Simulation summary

Calculations on Al(NO3)(SeO4)·7H2O (space group #2) with r2SCAN+rVV10 yield an electron effective mass at 3° from the normal to the ac plane of 4.5 m0 and an electron effective mass along a direction 2° from [100] of 26 m0. Calculations on C5H6OS2 (space group Pna21) with r2SCAN+rVV10 yield a me*[100] of 4.8 m0, an electron effective mass me* along the c direction of 6.0 m0 and an electron m* (∥ b) of 22 m0. Calculations on C15H10ClFO2S (space group #2) with r2SCAN+rVV10 yield a conduction-band effective mass at 13° from [01−1] of 7.6 m0, an electron mass in a direction 9° away from the perpendicular to the b–c plane of 10 m0 and a conduction-band effective mass at 8° from [011] of 16 m0. With r2SCAN+U, we obtain for ZrGeMoO6 (space group #102) an in-plane electron effective mass m*ab of 5.0 m0 and an electron effective mass me* along the c direction of 18 m0.